Al5RhRu4 (#123) by r²SCAN => heat of formation -0.8 eV/atom
SnBa6GeO2 (#225) by AM05 => heat of formation -1.5 eV/atom
SrMgPtGa2 (Imm2) by TM (remark: doubtful: it includes the strain energy of another functional's geometry) => heat of formation -0.6 eV/atom
Au2MgSrGe2 (#164) by r²SCAN => heat of formation -0.6 eV/atom
SnSiGe2 (#26) by optB86b-vdW (remark: doubtful: it includes the strain energy of another functional's geometry) => heat of formation 0.1 eV/atom
Ti3MoGa2 (Cmmm) by PBEsol => heat of formation -0.5 eV/atom
SnZrSe4 (#44), two-dimensional crystal, 1 layer by LDA => heat of formation -0.8 eV/atom
CaO3 (#41) by optB88-vdW (remark: doubtful: it includes the strain energy of another functional's geometry) => heat of formation -1.8 eV/atom
InCuAgHf (#216) by PBEsol => heat of formation -0.1 eV/atom
Sc2Ba2Sb2P (#139) by PBEsol => heat of formation -1.2 eV/atom
Al4PAs3 (P3m1) by WC (remark: doubtful: it includes the strain energy of another functional's geometry) => heat of formation -0.5 eV/atom
Ga2V8C3N3 (#164) by r²SCAN => heat of formation -0.8 eV/atom